Computed values

We ran hybrid DFT (HSE06) on GaHgS₂ (space group P-6m2, #187) and found that its calculated band gap is 0.5 eV. We ran HSE06@PBE on ordered AgAlSe₀.₅S₁.₅ (space group C2, #5) (+1.5% isotropic strain within the (001) plane) and found that its calculated band gap is 2.8 eV. When Ga₂AlIn₃As₆ (space group P31m, #157) is calculated with PET-OMat-S (machine-learned potential) (remark: without LO-TO splitting), the highest zone-center phonon frequency is 316 cm⁻¹. We ran PET-OMAD-S+D3(BJ) (machine-learned potential) on ordered Sn₀.₂Si₀.₈C (space group R3m, #160) (+1.2% isotropic strain within the (11-20) plane) and found that its energy relative to the unstrained cell is 4.793 meV/atom and its mean in-plane stress, positive in tension is 5.600 GPa. When Al₂Y₃BN₆ (space group P3m1, #156) is calculated with HSE06@PBE, the calculated band gap is 2.8 eV. We ran DFT (PBEsol) on an ultrathin sheet of ZnMg₂Cl₆ and found that its ionization potential is 8.0 eV. When InAlP2 (space group P3m1) is calculated with DFT (PBEsol), the shear modulus (Hill average) is 36.99 GPa, the Young's modulus (Hill average) is 95.41 GPa, the elastic constant C11 is 128.4 GPa, the elastic constant C12 is 54.02 GPa and the elastic constant C13 is 40.69 GPa. When ordered Hf₀.₂₅Zr₀.₇₅O₂ (space group Amm2, #38) (uniaxially strained by -3% along [001]) is calculated with PET-MAD-S 1.6 (machine-learned potential), the energy relative to the unstrained cell is 9.838 meV/atom and the uniaxial stress, positive in tension is -9.794 GPa. When Sn₂WHfO₈ (space group Pmmm, #47) is calculated with DFT (PBEsol), the density of states within about 0.4 eV of the Fermi level is 0.282 states/eV per atom. When VZrHf₂N₄ (space group Pmm2, #25) is calculated with MACE-MPA-0 (machine-learned potential), the bulk modulus is 248 GPa. When BaCuF4 (space group Cmc21) (-3% uniaxial strain along [001]) is calculated with DFT (LDA) (remark: doubtful: this method may have relaxed the cell to another structure than the given one), the density of states within about 0.4 eV of the Fermi level is 0.293 states/eV per atom, the energy relative to the unstrained cell is 3.373 meV/atom and the uniaxial stress, positive in tension is -3.011 GPa. We ran DFT (PBE) on Ta₂LuScO₈ (space group P2, #3) and found that its lattice constant a is 4.937 Å, its lattice constant b is 5.791 Å, its lattice constant c is 5.216 Å, its density is 7.910 g/cm³, its mean distance to the nearest neighbour is 1.978 Å and its β of the conventional cell is 92.23 °.